DFT results

* Sn2GeS3 [P-3m1]: PET-OMat-S (machine-learned potential) (remark: without LO-TO splitting) highest-frequency Γ mode without LO–TO splitting 226 1/cm
* TiWSe4, freestanding sheet: MACE-MPA-0 (machine-learned potential) (remark: without LO-TO splitting) highest-frequency Γ mode without LO–TO splitting 312 1/cm